Simulation summary

compound & symmetry & method & longest Al bond length in the first coordination shell [angstrom] \\
\hline
ordered In$_{0.6}$Al$_{0.4}$P$_{0.6}$Sb$_{0.4}$ & Imm2, no. 44 & DFT (r2SCAN) & 2.638 \\